First-principles data

1. SiC (space group R-3m): PBE calculated largest Eg near the Fermi energy 0.435 eV, calculated electronic gap between occupied and empty levels 0.435 eV; vs expt.: SiC (α (hexagonal), P63mc): band gap = 3.0 eV
2. beta-Ga2Se3: PBE0 calculated largest Eg near the Fermi energy 2.795 eV, calculated electronic gap between occupied and empty levels 2.795 eV; vs expt.: band gap = 1.98 eV (β, 300 K, indirect, optical absorption)
3. tetragonal BaPbTi2O6 (space group I4mm): PBE0 calculated largest Eg near the Fermi energy 3.941 eV, calculated electronic gap between occupied and empty levels 3.941 eV
4. trigonal MgZnO2 (space group P3m1), Mg_Zn^0 defect, 36-site supercell: PBE0@PBE calculated largest Eg near the Fermi energy 4.535 eV, calculated electronic gap between occupied and empty levels 4.535 eV; vs expt.: Mg0.5Zn0.5O (alloy): band gap = 4.5 eV (film, metastable solid solution)
5. trigonal Sc5InN6 (space group P-3m1), V_Sc^0 defect (site 3 of 3), 48-site supercell: HSE06 calculated largest Eg near the Fermi energy 1.416 eV, calculated electronic gap between occupied and empty levels 0.000 eV, largest single-site spin moment (m_max) 0.147 μ_B
6. rhombohedral GaP (space group R-3m), As_P defect, +0.75% (0001) epitaxial strain, dopant fraction 1/14: HSE06@PBE calculated largest Eg near the Fermi energy 1.383 eV, calculated electronic gap between occupied and empty levels 1.383 eV; vs expt.: undoped GaP (zinc blende, F-43m): band gap = 2.26 eV (indirect)
7. monoclinic SiGe5N8 (space group Pm): LDA calculated largest Eg near the Fermi energy 2.646 eV, calculated electronic gap between occupied and empty levels 2.646 eV
8. rhombohedral ZnScGaO4 (space group R3m), V_Zn^0 defect, 28-site supercell: PBE calculated largest Eg near the Fermi energy 2.613 eV, calculated electronic gap between occupied and empty levels 0.148 eV
9. monoclinic GeSi7 (space group Pm), Ge_Si^0 defect (site 1 of 7), 32-site supercell: r2SCAN calculated largest Eg near the Fermi energy 0.490 eV, calculated electronic gap between occupied and empty levels 0.490 eV
10. Li2S (space group Immm), P substituting for S, under +3.6% of biaxial strain in the (110) plane, 1 in 16: PBE calculated largest Eg near the Fermi energy 2.321 eV, calculated electronic gap between occupied and empty levels 0.341 eV
11. monoclinic SnGeSi2O8 (space group C2), Ge_Si^0 defect, 24-site supercell: r2SCAN+rVV10 calculated largest Eg near the Fermi energy 3.854 eV, calculated electronic gap between occupied and empty levels 3.854 eV
12. Cd2ZnS3 (space group P3m1): LDA calculated largest Eg near the Fermi energy 1.019 eV, calculated electronic gap between occupied and empty levels 1.019 eV
13. K2TaNbO6 (space group Fm-3m): r2SCAN calculated largest Eg near the Fermi energy 2.215 eV, calculated electronic gap between occupied and empty levels 2.215 eV; vs expt.: KTa0.5Nb0.5O3 (alloy): band gap = 3.6 eV
14. hexagonal WS2 (space group P63/mmc): GLLB-SC calculated largest Eg near the Fermi energy 1.364 eV, calculated electronic gap between occupied and empty levels 1.364 eV; vs expt.: band gap = 1.35 eV (indirect)
15. trigonal Ge2Si (space group P3m1), Si_Ge^0 defect (site 8 of 8), 36-site supercell: HSE06 calculated largest Eg near the Fermi energy 1.067 eV, calculated electronic gap between occupied and empty levels 1.067 eV
16. monoclinic Li4Nb3Mn3Te2O16 (space group Cm), Mn_Li^0 defect (site 4 of 4), 28-site supercell: LAK (remark: not the ground state) calculated largest Eg near the Fermi energy 0.843 eV, calculated electronic gap between occupied and empty levels 0.406 eV
17. Ge5Si3 (space group P1): PBEsol calculated largest Eg near the Fermi energy 0.449 eV, calculated electronic gap between occupied and empty levels 0.449 eV
18. tetragonal SnSi4C5 (space group I-4), Sn_C^0 defect (next to 4 Si), 40-site supercell: GFN1-xTB (tight binding) calculated largest Eg near the Fermi energy 1.092 eV, calculated electronic gap between occupied and empty levels 1.092 eV
19. rhombohedral Ge4TeSe3 (space group R3m), V_Te^0 defect, 32-site supercell: PBE0@PBE calculated largest Eg near the Fermi energy 0.978 eV, calculated electronic gap between occupied and empty levels 0.978 eV
20. monoclinic BaNCSCl (space group P21/m): HSE06@PBE calculated largest Eg near the Fermi energy 5.174 eV, calculated electronic gap between occupied and empty levels 5.174 eV
21. tetragonal AlGa4As5 (space group I-4), Sn_As defect (next to 4 Ga), 1 in every 15 substituted: LDA calculated largest Eg near the Fermi energy 0.579 eV, calculated electronic gap between occupied and empty levels 0.000 eV; vs expt.: Al0.2Ga0.8As (alloy, F-43m): band gap = 1.7 eV (film, host layers of quantum well solar cell)
22. ZnWO4 (space group P2/c), N substituting for O (2-fold site), 1 in 16: HSE06 (remark: doubtful) calculated largest Eg near the Fermi energy 1.869 eV
23. TiSnO4 (space group Pmn21), neutral O vacancy (next to 2 Sn and 1 Ti), 24-atom cell: HSEsol calculated largest Eg near the Fermi energy 2.025 eV, calculated electronic gap between occupied and empty levels 2.025 eV
24. trigonal Mg3Se2Te (space group P-3m1), Se_Te^0 defect, 54-site supercell: PBEsol calculated largest Eg near the Fermi energy 0.573 eV, calculated electronic gap between occupied and empty levels 0.573 eV